{"formula": "4H-SiC", "sg": "P63mc", "case": "Ga on Si's site next to O on C's site, 4H polytype, charge +1, on the Si site with 4 C at 1.89 to 1.90 Å and the C site with 4 Si at 1.88 to 1.90 Å, atom: Ga with 3 C at 1.94 Å and 1 O at 2.30 Å, part of the defect", "xc": "PBEsol ΔSCF on r2SCAN geometries", "remark": "such values missed their lab check, which had only other elements", "Ga 2p BE shift referenced to the gallium-on-silicon defect with charge -1 [eV]": 1.62}
{"formula": "ZB GaAs", "case": "Vac_Ga–B_Ga center, charge -2, spin 1/2, about Cs symmetry, nucleus: As with 1 B at 2.13 Å and 2 Ga at 2.50 Å, with the most spin", "xc": "r2SCAN on HSE06 geometries", "⁷⁵As nuclear quadrupole coupling constant [MHz]": 54.7, "Voronoi spin population of the atom [electrons]": 0.504}
{"formula": "pristine InAs(110) surface", "case": "etch step *InBr2 + Br2(g) → *InBr2-Br + Br (on 1 As), where Br is shared with In (Br2 splitting its Br-Br bond; once the site has reacted with 2 Br2), A = 1.57 nm² per surface cell", "xc": "rev-vdW-DF2//r2SCAN+rVV10", "remark": "not checked against measurements; a higher saddle may lie on the way; a lower path may exist; the saddle covers only a later part of the step; the saddle may be that of another motion", "reaction barrier with respect to the path's starting point [eV]": 0.11, "ETS relative to the separated reactants [eV]": -1.12}
{"formula": "reaction Rh(C2H4)2(acac)(g) + 16 H2O(g) → Rh(s) + 9 CO2(g) + 47/2 H2(g)", "case": "acac: acetylacetonate", "xc": "optB88-vdW//rev-vdW-DF2", "remark": "this method missed its lab check, putting depositions too far uphill", "reaction energy (electronic) [eV]": 7.01, "free energy of reaction, ΔGr, at 200 °C and a partial pressure of 1 bar for each gas [eV]": -5.23, "free energy of reaction, ΔGr, at 300 °C and a partial pressure of 1 bar for each gas [eV]": -6.90, "free energy of reaction, ΔGr, at 400 °C and a partial pressure of 1 bar for each gas [eV]": -8.63}
{"formula": "reaction NiCl2* + Si* → NiCl* + SiCl* on Ni/Si-terminated NiSi(111) precovered with 2.6 Si per nm²", "case": "lateral cell area: 1.16 nm²", "xc": "harmonic transition-state theory on RPBE//rev-vdW-DF2", "remark": "it may split as it lands; may be too fast, as any rise to the separated fragments isn't counted", "200 °C forward rate constant per site at unit coverages, log10(k/s⁻¹)": 8.0, "300 °C forward rate constant per site at unit coverages, log10(k/s⁻¹)": 8.8, "400 °C forward rate constant per site at unit coverages, log10(k/s⁻¹)": 9.3}
{"formula": "pristine α-Al2O3(0001)", "case": "ordered monolayer of the carboxylic acid C7HF5O2 (R-COOH → RCOO* + H*, R = pentafluorophenyl, H* on a surface anion)", "xc": "BEEF-vdW on rev-vdW-DF2 geometries", "remark": "this kind of calculation missed its lab check; at one density or more, a surface atom has sunk, which raises the work function, and another form may be as low", "packing density with the lowest energy per molecule among 2.04, 2.56 and 3.41 [molecules/nm²]": 2.04}
{"formula": "fluorinated wurtzite ZnO(10-10) (F coverage 11.9 nm⁻²)", "case": "surface O atom (bonded to H and 3 Zn; donating an H bond to Br; 1.8 Å below the adsorbate-free surface's top heavy atom) beside reacted HBr (split into Br (on Zn) and H (on O)), adsorption density 0.75 nm⁻²", "xc": "r2SCAN ΔSCF on r2SCAN+rVV10 geometries", "remark": "its lab check passed, but had no case like this; the surface is metastable, as it has a lower form; other products may be lower", "O 1s binding energy (referenced to the vacuum level of the adsorbate-free surface, calibrated to one measured line) [eV]": 538.82, "XPS chemical shift of O 1s from the substrate component [eV]": 1.65, "initial-state term of ΔEB(O 1s) relative to the substrate line [eV]": 0.64, "core-hole screening contribution to the O 1s BE shift relative to the substrate signal [eV]": 1.01}
{"formula": "isolated Ta adatom on strained Pt(111) (in-plane εxx = εyy = −1.5%)", "xc": "transition-state theory on RPBE with r2SCAN+rVV10's prefactor", "remark": "not checked against measurements; only a scale, as the barrier is under 3 kT", "jump rate per path along the easiest diffusion direction at 400 °C [s⁻¹]": 2.3e+11}